| Crystal | System | Method | Remark | Energy of the +1/0 transition level relative to the valence-band edge of InP [eV] | Energy of the 0/-1 transition level relative to the valence-band edge of InP [eV] |
|---|---|---|---|---|---|
| V_O–F complex near the interface of Al2O3 with In-terminated InP(001) | 0.1 Å into the amorphous Al2O3 from interface 1, the upper cation-terminated (001) face of InP against Al2O3 | r2SCAN meta-GGA | one site in one model; one charge is only metastable; includes a wider rearrangement of the stack; the same calculation in HSE06 missed its lab check | 1.44 | 1.49 |